{"formula": "4H-SiC", "sg": "P63mc", "case": "C on Si's site next to interstitial O, 4H polytype, charge 0, C1 symmetry, local vibrational mode: the 4th highest of 6, mostly of atoms other than the defect's O and C, in a phonon gap", "xc": "DFT-r2SCAN", "E_kin(atom)/E_kin(mode) for one C at 1.69 Å from the defect C": 0.31, "E_kin(atom)/E_kin(mode) for one C at 1.70 Å from the defect C": 0.26, "proportion of the vibrational mode's kinetic energy localised on the carbon of the defect": 0.09}
{"formula": "wurtzite-structure ZnO with 8.33% of its cation sites occupied by Cd", "case": "stress-free, one quasi-random Zn44Cd4O48 cell, lowest unconstrained path found for polarization reversal in 48 formula units", "xc": "DFT (LDA)", "remark": "not checked against measurements", "transition-state energy for polarization switching, relative to the initial polar state [meV per formula unit]": 62.7}
{"formula": "aluminum nitride", "case": "C_{N}, in its lowest form at each charge", "xc": "DFT-HSE06", "remark": "not checked against measurements", "Fermi level above E_V at which the stable charge state changes between +1 and 0, for a hydrostatic volume change of -1.5% [eV]": 0.686, "Fermi level above E_V at which the stable charge state changes between +1 and 0, for a hydrostatic volume change of +1.5% [eV]": 0.720, "CTL (+1/0) referenced to the valence band edge, +2% in-plane biaxial strain on (001) [eV]": 0.513, "thermodynamic transition level (+1/0) relative to the valence band maximum, uniaxial stress along [100] giving -1% strain, energetically preferred orientation [eV]": 0.777, "thermodynamic transition level (+1/0) relative to the valence band maximum, uniaxial stress along [100] giving +1% strain, energetically preferred orientation [eV]": 0.698}
{"formula": "amorphous SiO2 with 4.1 OH per nm²", "case": "reaction [C5H9O2]* + Ru(EtCp)2 → EtCp* + [C5H9O2]Ru(EtCp) (Ru(EtCp)2 = bis(ethylcyclopentadienyl)ruthenium) at a full inhibitor layer of pivalic acid (bound by tBuCOOH + OH* → C5H9O2* + H2O; 2.8 per nm²), 1.45 nm² cell, gas at 10 Pa", "xc": "transition-state theory on r2SCAN+rVV10", "remark": "not checked against measurements; from a constrained structure, not a true saddle; one patch of a glass that a learned potential made; the final products' energy is unknown; the slab has a lower form; with estimated vibrations", "base-10 logarithm of the per-site net rate in s⁻¹ at 150 °C, assuming no competing reactions": -53.2, "base-10 logarithm of the per-site net rate in s⁻¹ at 250 °C, assuming no competing reactions": -43.6, "base-10 logarithm of the per-site net rate in s⁻¹ at 350 °C, assuming no competing reactions": -37.1}
{"formula": "niobium–rhenium neutral-atom pair in isolation", "case": "lowest electronic state found, head-on collision, by centre-of-mass energy", "xc": "scalar-relativistic CCSD(T)", "remark": "not checked against measurements", "r_min at 1000 eV [angstrom]": 0.710, "r_min at 3000 eV [angstrom]": 0.523}
{"formula": "gaseous WO2Me", "case": "name: methyldioxotungsten", "xc": "ωB97M-V//ωB97X-D3(BJ)", "W-centred 5d character of the orbital holding the additional electron in the structurally relaxed anion [%]": 61, "W-centred 6s character of the orbital holding the additional electron in the structurally relaxed anion [%]": 32, "O-centred 2p character of the orbital holding the additional electron in the structurally relaxed anion [%]": 4, "excess-electron orbital RMS radius (optimised anion) [angstrom]": 1.6}
{"formula": "gas-phase dissociative ionization e⁻ + Ga(O)Me → GaMe + O⁺ + 2 e⁻", "xc": "ωB97M-V//ωB97X-D3(BJ)", "remark": "not checked against measurements", "E_th (thermochemical, 0 K) [eV]": 18.01}
{"formula": "reaction Ru(EtCp)(dmpd)* → Ru(cyclo[C(CHCH3)CHCHCHCH])(dmpd)* + H* on Ru(0001) precovered with 0.6 (EtCp) per nm²", "case": "1.59 nm² cell, dmpd: 2,4-dimethylpentadienyl", "xc": "harmonic transition-state theory on RPBE//rev-vdW-DF2", "remark": "any barrier to entering the layer is left out; may be too fast, as any rise to the separated fragments isn't counted", "log10 of the reactive uptake coefficient at 300 °C, excluding site blocking by the layer": -17.3}
{"formula": "zinc telluride", "case": "Si_{Te}", "xc": "r2SCAN+rVV10 with HSE06 band edges", "remark": "a further charge may be stable", "highest stable charge state [e]": 0.00, "lowest charge state that is stable [e]": -2}
{"formula": "Si(111), with one Cl on each top Si atom, after replacing 5.2 Cl per nm² by F", "case": "1.15 nm² cell", "xc": "r2SCAN+rVV10", "total number of ruptured back bonds in the cell": 0.0}
{"formula": "vacuum-separated HfO2 (110) slab containing 6 cation planes and constructed from the tetragonal structure (space group P42/nmc)", "case": "indexed on a 3.6 × 3.6 × 5.2 Å cell, with 2 × (O replaced by NH) on each face per 26 Å² cell", "xc": "PBEsol on r2SCAN+rVV10 geometries", "remark": "not checked against measurements; it may have no barrier to the lower form; the bare film was held to its symmetry; only metastable", "ΔE_rxn of the bare slab with NH3, evolving H2O, per O exchanged for NH (negative if exothermic) [eV]": 0.932}
{"formula": "amorphous oxide with a metal composition of In:Ga:Zn = 1:2:1", "case": "O atom (bonded to 2 In and 1 Ga at 1.81 to 2.12 Å), defect-free, quenched sample 1", "xc": "LAK on r2SCAN geometries", "remark": "such values missed their lab check; a learned potential made the glass", "electric quadrupole coupling constant C_Q of the O-17 nucleus [MHz]": 3.91}
{"formula": "amorphous In-Ga-Zn oxide (In:Ga:Zn = 3:1:2)", "case": "In atom (with a share of the trapped electrons; neighbours O at 2.10, 2.12, 2.29 and 2.55 Å; nearest metal In at 2.84 Å; 2.72 Å from the defect) at interstitial H (charge -1; as a hydroxyl; nearest metals Ga at 2.4 Å, In at 2.6 Å, Zn at 2.7 Å, In at 2.7 Å and In at 2.9 Å)", "xc": "HSE06 ΔSCF on r2SCAN geometries", "remark": "not checked against measurements; a learned potential made the glass; metals trap two of the electrons, and in HSE06 such forms are almost never as stable as charge +1; includes a lasting rearrangement of the glass; without the cell's charged background, about 0.2 eV higher per unit of positive charge", "In 3d core-level shift (CLS) from the mean In binding energy in the pristine film [eV]": -0.10}
{"formula": "amorphous C96H54 (a-C:H, [H] = 36 at.%)", "case": "one He atom, at one cell's lowest site, centred 2.48 Å from the nearest atom of the undisturbed glass, closest contact He to H 2.50 Å, at rest", "xc": "r2SCAN+rVV10", "remark": "the glass is a bond-switching model", "harmonic vibrational frequency of the guest's highest mode with the glass atoms frozen [1/cm]": 180, "2nd highest guest harmonic frequency in the frozen-host approximation [1/cm]": 120}
{"formula": "cubic scandium oxide", "sg": "Ia-3, #206", "case": "P_{Sc}, on the 8a site with 6 O neighbours at a mean 2.12 Å", "xc": "DFT-HSE06", "nearest-neighbour P–O distance, charge state +2 [angstrom]": 1.76, "distance of the P atom from the lattice site, charge +2 [angstrom]": 0.00, "nearest-neighbour P–O distance, charge state 0 [angstrom]": 1.67, "distance of the P atom from the lattice site, charge 0 [angstrom]": 0.46}
{"formula": "gaseous SbCl2(OH)", "xc": "PBE0-D3(BJ)", "Sb-Cl internuclear separation (center-ligand) [angstrom]": 2.347, "Sb-O internuclear separation (center-ligand) [angstrom]": 1.932, "q(Sb) of the central atom, IAO [e]": 1.23, "q_Bader(Sb), central atom [e]": 1.73}
{"formula": "OH⁻ formation from SiCl2(OH)2 by gas-phase DEA with loss of neutral SiCl2(OH)", "xc": "r2SCAN-D4//ωB97X-D3(BJ)", "remark": "not checked against measurements", "E_th (thermochemical, 0 K) [eV]": 3.79}
{"formula": "gaseous InHCl2", "case": "name: dichlorohydridoindium", "xc": "ωB97M-V//ωB97X-D3(BJ)", "remark": "not checked against measurements", "vertical ionisation energy (VIE) [eV]": 11.38, "adiabatic ionization energy [eV]": 10.53, "electron affinity (vertical) [eV]": 0.38, "AEA [eV]": 1.70, "vertical detachment energy of the anion [eV]": 2.76}
{"formula": "reaction ReI2(g) → ReI(g) + I(g)", "xc": "B2GP-PLYP-D3(BJ)//ωB97X-D3(BJ)", "remark": "not checked against measurements; a ground state's spin is unsure", "dissociation energy at 0 K [eV]": 3.56}
{"formula": "gaseous TaMe", "xc": "PBE0-D3(BJ)", "electric dipole moment [D]": 0.12, "orbital energy of the HOMO [eV]": -4.77, "calculated H-L gap [eV]": 2.68, "ZPVE [kJ/mol]": 84.8, "S⦵(298 K) [J/(mol K)]": 277, "calculated harmonic wavenumber of the strongest IR absorption band [1/cm]": 1143}
{"formula": "thiospinel CuZr2S4", "case": "r2SCAN structure", "xc": "LAK", "average Fermi velocity [×10⁵ m/s]": 4.45}
{"formula": "amorphous oxide with a metal composition of In:Ga:Zn = 2:1:1", "case": "O atom (bonded to 2 In and 1 Zn; 3.80 Å from the defect) at an O vacancy (charge +2; the missing O was bonded to 2 In and 2 Zn; nearest metals Zn at 1.8 Å, Zn at 2.1 Å, In at 2.3 Å, In at 2.7 Å and Ga at 3.3 Å)", "xc": "DFT-r2SCAN", "remark": "not checked against measurements; a learned potential made the glass; includes a lasting rearrangement of the glass; without the cell's charged background, about 0.2 eV higher per unit of positive charge; with the core hole its sign may differ", "initial-state O 1s binding energy relative to the average for oxygen in the defect-free film [eV]": -0.40, "initial-state chemical shift of the O 1s XPS binding energy from the same atom's defect-free value [eV]": 0.07}
{"formula": "InFI + I⁻ channel of DEA to gaseous InFI2", "xc": "B2GP-PLYP-D3(BJ)//ωB97X-D3(BJ)", "remark": "not checked against measurements", "E_th (thermochemical, 0 K) [eV]": -0.34}
{"formula": "CHCHCHC(ads) → CCHCHC(ads) + H(ads) on the Co(0001) surface", "xc": "r2SCAN+rVV10//rev-vdW-DF2", "remark": "not checked against measurements; its magnetic state may differ from rev-vdW-DF2's", "reaction energy with each species adsorbed separately [eV]": 0.06}
{"formula": "an O vacancy in amorphous In-Ga-Zn oxide (In:Ga:Zn = 5:1:3)", "case": "mean over samples, Fermi level at the conduction band minimum, against ½O2", "xc": "DFT-r2SCAN", "remark": "a learned potential made the glass; not checked against measurements", "ΔE_f of the most stable configuration among the sites, q = +2 [eV]": 1.36, "ΔE_f of the most stable configuration among the sites, q = 0 [eV]": 2.69}
{"formula": "the aqueous cleavage of the Ge-O bond of Ge(OH)3-OSiH3 (a cluster model of SiGe's oxide) by H2PO4⁻", "case": "3 further explicit waters, etchant at 1 mol/L, associative path", "xc": "ωB97M-V/SMD//B3LYP-D4", "remark": "this method missed its lab check", "electronic energy of the reactant complex relative to the isolated reactants [kJ/mol]": -60.1, "ΔE‡_el (separated reactants → TS1, Ge-O bond formation) [kJ/mol]": -47.0, "ΔE_elec of the intermediate (adduct) vs. separated reactants [kJ/mol]": -65.2, "electronic energy of the second transition state (Ge–O bond breaking with hydrogen transfer) with respect to the isolated reactants [kJ/mol]": -28.5, "E_el(product complex) − E_el(separated reactants) [kJ/mol]": -52.6}
{"formula": "Al adatom on Al-terminated D513 Ni2Al3(0001)", "case": "ideal cut, lowest-energy termination", "xc": "r2SCAN + transition-state theory with r2SCAN vibrations", "remark": "this method missed its lab check on pure metals' adatoms; uses lower magnetic states in which it wasn't relaxed; this ideal face wouldn't be stable in equilibrium", "log10[D_defect (cm²/s)] at T = 300 °C": -8.0}
{"formula": "SiH3N(C(CH3)(NCH3))(CH3)* → Me-amd* + SiH3* on the Ni/Si-terminated NiSi(111) surface", "case": "Me-amd: N,N'-dimethylacetamidinate", "xc": "RPBE//rev-vdW-DF2", "remark": "not checked against measurements", "reaction energy with each species adsorbed separately [eV]": -0.95}
{"formula": "zinc-blende boron nitride", "case": "O_{N}, net spin 1 μB at charge 0 and 0 μB at charge -1", "xc": "HISS", "remark": "one charge is never the lowest (negative U); this method missed its lab check", "E(0/-) - E_VBM [eV]": 5.88, "E_CBM - E(0/-) [eV]": 0.78}
{"formula": "V_O close to the interface in SiO2/Si(001) model 2", "case": "5.2 Å into the amorphous SiO2 from interface 1, at a site bonded to 2 Si", "xc": "DFT-HSE06", "remark": "one site in one model; one charge is only metastable; this method missed its lab check", "+2/0 trap level above the silicon valence band edge [eV]": -0.57, "trap level depth E_c − E_t for the +2/0 transition, relative to E_c of silicon [eV]": 1.70, "E(+2/0) − E_V, with E_V of amorphous SiO2 [eV]": 3.20, "trap depth below the conduction band of amorphous SiO2, +2/0 transition [eV]": 4.28, "+1/0 trap level above the silicon valence band edge [eV]": -1.64, "trap level depth E_c − E_t for the +1/0 transition, relative to E_c of silicon [eV]": 2.76}
{"formula": "zirconium nitride", "sg": "Fm-3m, #225", "case": "freestanding 0.66-nm-thick (111)-oriented thin film, 5 atomic layers, both faces Zr-terminated, 300 K, current along [10-1]", "xc": "PBEsol on rescaled r2SCAN geometries", "remark": "not checked against measurements", "ballistic conductance per unit width G/W [G₀/nm]": 5.74, "G_ballistic/A [×10¹⁵ S/m²]": 0.677, "ballistic conductance per unit area normalised by its bulk value": 0.592, "conductivity ratio σ/σ_bulk assuming equal, constant relaxation times": 0.188, "G↑/(G↑ + G↓) in the ballistic limit (↑ = majority spin) [%]": 33}
{"formula": "indium phosphide", "case": "V_{In}, charge 0, spin 1/2, about Cs symmetry, nucleus: P with 4 In at 2.54 to 2.60 Å, 2.6 Å from the atom with the most spin, mean of 2 alike", "xc": "PBEsol on HSE06 geometries", "remark": "a lower, rearranged state exists; the state is in doubt", "Voronoi atomic spin population ρ [electrons]": 0.057}